| formula | method | remark | adsorption energy from the free atom, once it has entered or rearranged the surface [eV] |
|---|---|---|---|
| single Ru adatom on a single pseudomorphic layer of Co on Cu(100) | DFT-PBEsol | the same calculation in r2SCAN+rVV10 missed its lab check on metal adatoms; the added element's arrangement is assumed; one such structure, met by chance | -6.998 |